Simulation summary

1. CSi4 in C2/m, #12: PBEsol density ρ 2.641 g/cm³, average nearest-neighbour interatomic distance 2.025 Å, lattice constant a 11.56 Å, unit-cell parameter b 3.495 Å, unit cell dimension c 8.805 Å, β (conventional cell) 118.5 deg
2. Al2O3 in R-3m, #166: PBE ΔHf -2.40 eV per atom; vs expt.: Al2O3 (rhombohedral, R-3c): formation enthalpy -1675.7 kJ/mol, or -3.4735 eV/atom (298 K)
3. In2AlP2As in I-4m2: PBE elastic stiffness constant C13 48.60 GPa, elastic stiffness constant C33 90.01 GPa, elastic stiffness constant C44 41.75 GPa
4. PtZrS4, sheet: HSE06@PBE E_vac − E_VBM 6.53 eV
5. Rb2NaFeF6 in Fm-3m: PBE magnetic moment 0.50 μ_B/atom
6. Sb3AsSe3 in R3m, #160, uniaxially strained by -2.4% along [1-100]: PBE+D3(BJ) lattice constant a 10.12 Å, unit cell dimension c 6.599 Å, density ρ 5.691 g/cm³, average nearest-neighbour interatomic distance 2.487 Å, minimum first-shell distance around Se 2.405 Å, longest Se–neighbour distance in the first coordination sphere 2.594 Å
7. ordered MnS0.5Se0.5 in R-3m, #166, +3% (0001) biaxial strain: r²SCAN magnetic moment 0.00 μ_B/atom
8. A15 V3Sn in Pm-3n, #223: LDA mean density of states in a window of roughly ±0.2 eV centred on EF 1.543 states/eV per atom
9. TiSnS4 in Cm, #8, -1% (100) biaxial strain: PBE+D3(BJ) mean density of states in a window of roughly ±0.4 eV centred on EF 0.190 states/eV per atom, ΔE vs. the undeformed cell 1.926 meV/atom, mean in-plane stress σ∥ (positive = tensile) -1.427 GPa
10. C15 LaAl2: PBEsol average volume per atom 21.8 A^3/atom
11. ordered Ta0.5Nb0.5P in Pc, #7, Pc ordering, 38% unlike pairs: HSE03 calculated bandgap 0.00 eV
12. ordered In0.25Sc0.25Al0.5N in P3m1, #156, +1% (10-10) biaxial strain: PBE unit cell dimension c 10.86 Å, density ρ 4.277 g/cm³, average nearest-neighbour interatomic distance 1.980 Å, minimum first-shell distance around Sc 2.057 Å, longest Sc–neighbour distance in the first coordination sphere 2.161 Å, strain perpendicular to the (10-10) plane -0.791 %